Simulation summary

amorphous InGaZnO4 of low density (4.75 g/cm³), O atom (bonded to 1 Ga and 2 Zn; 3.91 Å from the defect) at an O vacancy (charge +2; the missing O was bonded to 2 In and 1 Zn; nearest metals Zn at 2.4 Å, Zn at 2.8 Å, In at 2.9 Å, Ga at 3.9 Å and Zn at 4.0 Å) by r²SCAN (remark: such values missed their lab check; a learned potential made the glass; includes a lasting rearrangement of the glass) -> C_Q (e²qQ/h) of ¹⁷O 4.15 MHz, ηQ 0.51
model SiOCH: methylated a-SiO2, 2.8 Si-CH3 nm⁻², 1.4 OH nm⁻², reaction FC6H4NH2 → C6H5FN* + H* (by N-H scission, opening one of the surface's Si-O bonds), 1.45 nm² surface unit cell by optB88-vdW//r²SCAN+rVV10 (remark: r2SCAN+rVV10 missed its lab check on barriers; one patch of a glass that a learned potential made; the slab may have a lower form) -> activation energy Ea referenced to the adsorbed state 1.59 eV, ETS relative to the separated reactants 0.45 eV